Computed values

When the point defect Pd_C in 4H-SiC in P6₃mc (4H structure, uncharged defect at the h site of the C sublattice, mean over all directions) is calculated with HSE06 (partly with r²SCAN force constants) + T-matrix and Boltzmann transport (remark: the same calculation in r2SCAN missed its lab check; from a small supercell, whose images affect the defect strongly), the lattice contribution to the thermal conductivity at 300 K with 1 × 10¹⁷ defects per cm³ is 465 W/m·K, the lattice thermal conductivity κL (300 K, 1e18 defects/cm³) is 427 W/m·K, the κL at 300 K with 1 × 10¹⁹ defects/cm³ is 310 W/m·K and the phononic thermal conductivity at 300 K with 1 × 10²⁰ defects per cubic centimeter is 140 W/m·K.